First-principles data

Pu₂KCl₇ (Cmmm) by r2SCAN+rVV10 => net spin moment 0.00 μ_B/atom
MoW₆V (Cmmm) by r2SCAN => partial DOS of V 3d states at EF per eV and V atom 0.59, partial DOS of W 5d states at EF per eV and W atom 0.29, partial DOS of Mo 4d states at EF per eV and Mo atom 0.32
Pt₅Fe₄W (P4/mmm) by r2SCAN => worst-axis ρ0λ 42.2 ×10⁻¹⁶ Ω m²
Sc₈CTe₃S₃ (R3̄m) by HSE06 => calculated band gap 0.00 eV
AuAgRhLa₂ (P2₁/m) by r2SCAN => Bader volume averaged over La sites 23.2 Å³, Bader volume averaged over Rh sites 23.1 Å³, Bader volume averaged over Ag sites 22.3 Å³, Bader volume averaged over Au sites 30.9 Å³
Na2Si2O5 (Pbcn) by r2SCAN => Si 3p PDOS per atom integrated over occupied states 0.9, normalized first moment of the occupied Si 3p projected density of states about the VBM -4.39 eV, O 2p PDOS per atom integrated over occupied states 5.2, normalized first moment of the occupied O 2p projected density of states about the VBM -2.38 eV
Fe₂Na₃Br₈ (C2/m) by r2SCAN => asymptotic Curie temperature 5.8 K
C₂₄H₁₈CuN₂O₈ (P1̄) by r2SCAN+rVV10 => N 2p PDOS per atom integrated over occupied states 3.4, normalized first moment of the occupied N 2p projected density of states about the VBM -5.67 eV, H 1s PDOS per atom integrated over occupied states 0.6, normalized first moment of the occupied H 1s projected density of states about the VBM -6.87 eV, Cu 3d PDOS per atom integrated over occupied states 9.3, normalized first moment of the occupied Cu 3d projected density of states about the VBM -2.67 eV